Calculated properties

With r2SCAN + transition-state theory with a kT/h prefactor, we obtain for dangling bond on a silicon atom with two Si and one O nearest neighbors, in the vicinity of the interface of the Si(001)/SiO2/HfO2 stack (0.5 Å into the Si from interface 4, the lower (001) face of Si against SiO2, total charge 0, reaction: Si-F → bare Si + F in a nearby bond) (remark: one path at one site in one model; the bonds that change differ from those named; not checked against measurements) a log10 of the forward rate per second (at 125 °C) of -21.0, a log10 of the forward rate per second (at 400 °C) of -6.9, a log10 of the reverse rate per second (at 125 °C) of 3.3 and a log10 of the reverse rate per second (at 400 °C) of 7.5.
With RPBE + transition-state theory with a kT/h prefactor, we obtain for a regular Hf-O bond near the interface of amorphous HfO2 on amorphous In2O3 (2.0 Å into the amorphous HfO2 from interface 1, total charge 0, reaction: among the atoms of Hf-O + HF, a step that breaks In-O, In-O, In-O, In-O, In-O, Hf-O, Hf-O, Hf-F, Hf-O, Hf-O and Hf-F and forms In-O, In-O, In-O, In-O, Hf-O, Hf-O, Hf-F, Hf-F, Hf-O and Hf-O) (remark: one path at one site in one model; a more direct path may be much lower; may include a change elsewhere in the stack; not checked against measurements) a log10 of the forward rate per second (at 125 °C) of -5.2, a log10 of the forward rate per second (at 400 °C) of 2.4, a log10 of the reverse rate per second (at 125 °C) of 0.0 and a log10 of the reverse rate per second (at 400 °C) of 5.5.